DFT results

When PdPt2Cu2 (space group Cmmm) is calculated with DFT (r2SCAN), the formation energy is -0.1 eV/atom.